Computed values

| formula | symmetry | theory | remark | mixing enthalpy with respect to Pmmn CsRbO2 and Pmmn RbNaO2 [meV atom⁻¹] |
|---|---|---|---|---|
| orthorhombic CsRb3Na2O6 | #25 | DFT (PBEsol) | doubtful: the cell and its end members may not have kept one structure | 30.15 |